Calculated properties

When Bi6O12V in R-3 is calculated with r2SCAN (remark: has imaginary modes; may be too low, without LO-TO splitting), the max. phonon frequency is 695 1/cm. We ran r2SCAN on OZr3 in R-3c and found that its ΔHf is -1.52 eV per atom.